{"compound": "carbon on oxygen's site with extra fluorine near the interface of amorphous SiO2 on amorphous InGaZnO4, model 2", "system": "within non-crystalline InGaZnO4, 3.7 Å from interface no. 1", "method": "DFT (r2SCAN)", "remark": "one site in one model; one charge is only metastable; includes a wider rearrangement of the stack; an unsure charge correction; the same calculation in HSE06 missed its lab check", "+5/+4 trap level above the valence band edge of amorphous InGaZnO4 [eV]": 3.61}